Simulation summary

* monoclinic K2PbCl4 (C2/m), on the lattice of Rb2PbCl4: DFT (PBEsol) calculated lowest direct band-gap energy E_dir 3.217 eV
* MoSi2-type Zr2Pd (I4/mmm): DFT (r2SCAN) calculated bandgap 0.00 eV